DFT results

Within r2SCAN, Mo<sub>12</sub>Ga<sub>2</sub>AlSi (Pmmm) is found to have a Drude plasma frequency of 4.40 eV, a v<sub>F</sub>,rms of 4.83 ×10⁵ m/s, a λ × ρ<sub>0</sub> of 12.8 ×10⁻¹⁶ Ω m², a minimum unscreened plasma frequency of 4.00 eV, a ħω_p (max) of 4.60 eV and a ρλ product along the best axis of 11.7 ×10⁻¹⁶ Ω m². Ba2SrCaAu (P4/mmm) was studied in r2SCAN, where its Drude plasma frequency equals 2.38 eV, its v<sub>F</sub>,rms equals 3.91 ×10⁵ m/s, its λ × ρ<sub>0</sub> equals 36.3 ×10⁻¹⁶ Ω m², its minimum unscreened plasma frequency equals 2.20 eV, its ħω_p (max) equals 2.47 eV and its ρλ product along the best axis equals 34.4 ×10⁻¹⁶ Ω m².